* GaNi2La5 (I4/mcm, tetragonal): r2SCAN formation enthalpy -0.3 eV atom⁻¹
* ScCu (Cmcm): r2SCAN density of states at the Fermi energy 0.81 per eV per atom
* Rh2TaTe6 (C2/m, monoclinic): r²SCAN+rVV10 distance between the nearest rhodium and tellurium atoms 2.64 Å, distance between the nearest tantalum and tellurium atoms 2.72 Å
* C13H15N3S (Cc, monoclinic): r²SCAN+rVV10 electron effective mass m* 5.50 m₀